At the r2SCAN+rVV10 level, a surface Hf atom (bonded to 6 O, and to N of the adsorbate; 1.0 Å below the adsorbate-free surface's top heavy atom) beside reacted Hf(NMe2)4 (turned into C8H25HfN4 (with H from the slab, on Hf and O)) on hydroxylated monoclinic HfO2(001), with 7.6 bridging OH per nm² (coverage 0.95 per nm²) (remark: other products may be lower) shows a shortest bond length Hf-O of 2.03 Å, a longest bond length Hf-O of 2.25 Å and a bond length Hf-N (to the adsorbate) of 2.40 Å.